compound & symmetry & system & theory & remark & energy of substitution [eV] \\
\hline
Sc$_3$MnS$_6$ & R3, rhombohedral & Y replacing Sc (Y$_{\mathrm{Sc}}$) (site 1 of 3), 1 of 9 replaced & HSE06 & doubtful: it includes the strain energy of another functional's geometry & -0.34 \\
Ir$_2$ZnGa & Fm$\bar{3}$m, cubic & Ge replacing Ga (Ge$_{\mathrm{Ga}}$), 1 of 8 replaced & PBEsol & - & 0.17 \\
BaCu4As2 & R-3m & Si substituting for As, 1 in 8 & rev-vdW-DF2 & doubtful: it includes the strain energy of another functional's geometry & 0.42 \\
Ca$_2$ScAg$_3$ & P4/mmm, tetragonal & In replacing Ag (In$_{\mathrm{Ag}}$) (14-fold site), 1 of 12 replaced & PBEsol & - & -0.25 \\
Al$_2$CS & P$\bar{4}$m2, tetragonal & Ge replacing C (Ge$_{\mathrm{C}}$), 1 of 8 replaced & HSE06 & doubtful: it includes the strain energy of another functional's geometry & 1.24 \\
Cu$_2$Al$_3$ & P$\bar{3}$m1, trigonal & Si replacing Al (Si$_{\mathrm{Al}}$) (6-fold site), 1 of 18 replaced & PET-OMAD-S (machine-learned potential) & - & 0.75 \\
B2 CoAl & Pm-3m & V substituting for Co, 1 in 16 & MACE-MPA-0 (machine-learned potential) & - & 1.51 \\
NiAuSnSb & P3m1 & As substituting for Sn, 1 in 9 & HSE06 & - & 0.46 \\
TiIr$_2$Al & I4/mmm, tetragonal & Ag replacing Ir (Ag$_{\mathrm{Ir}}$), 1 of 16 replaced & HSE06 & - & 3.02 \\
epsilon-titanium monoxide & - & Pt replacing Ti (Pt$_{\mathrm{Ti}}$) (6-fold site), 1 of 18 replaced & PBEsol & - & 6.51 \\
Al6P5As & C222 & Zn substituting for Al (next to 1 As and 3 P), 1 in 24 & LDA & doubtful: it includes the strain energy of another functional's geometry & 1.61 \\
Ba$_3$MoO$_6$ & R$\bar{3}$, rhombohedral & S replacing O (S$_{\mathrm{O}}$) (site 1 of 2), 1 of 24 replaced & r²SCAN & - & 2.36 \\
Ta$_2$GeO$_6$ & Cc, monoclinic & S replacing O (S$_{\mathrm{O}}$) (site 4 of 6), 1 of 24 replaced & HSE06 & - & 4.73 \\
CrB-type zirconium monosilicide & - & Au replacing Si (Au$_{\mathrm{Si}}$), 1 of 12 replaced & r²SCAN & - & 0.84 \\
LaSn$_2$Sb & P4/mmm, tetragonal & Ge replacing Sb (Ge$_{\mathrm{Sb}}$), 1 of 8 replaced & r²SCAN & - & 0.52 \\
δ-AuSn & - & Ta replacing Sn (Ta$_{\mathrm{Sn}}$), 1 of 16 replaced & HSE06 & doubtful & 2.58 \\
Ti4SnTe8 & R-3m & Sb substituting for Te (4-fold site), 1 in 16 & r2SCAN+D3(BJ)-ATM & doubtful & 0.70 \\
Ba$_2$AgZn$_4$Ge$_3$ & P$\bar{4}$m2, tetragonal & In replacing Ag (In$_{\mathrm{Ag}}$), 1 of 4 replaced & PBEsol & - & -0.26 \\
La$_3$CSb & P6$_3$/mmc, hexagonal & Pb replacing Sb (Pb$_{\mathrm{Sb}}$), 1 of 6 replaced & PBEsol & - & 0.95 \\
beta-W-type Nb$_3$In & - & Hg replacing In (Hg$_{\mathrm{In}}$), 1 of 8 replaced & OFR2 & - & 0.49 \\
ZrTe$_5$ (zirconium pentatelluride) & Cmcm, orthorhombic & Sc replacing Zr (Sc$_{\mathrm{Zr}}$), 1 of 6 replaced & BEEF-vdW & doubtful & 0.02 \\
chalcopyrite silver aluminum telluride & - & Ni replacing Ag (Ni$_{\mathrm{Ag}}$), 1 of 8 replaced & PBEsol & - & 0.83 \\
Ta$_2$Ti$_6$Si$_5$Ge$_3$ & Pm, monoclinic & Zr replacing Ta (Zr$_{\mathrm{Ta}}$) (next to 3 Ge, 5 Si, 2 Ta and 2 Ti), 1 of 4 replaced & r2SCAN+SOC & doubtful: it includes the strain energy of another functional's geometry & -0.70 \\
Mo$_4$S$_2$Se$_3$Te$_3$ & P1, triclinic & Cl replacing Te (Cl$_{\mathrm{Te}}$) (site 3 of 3), 1 of 6 replaced & r2SCAN+D3(BJ) & - & 0.05 \\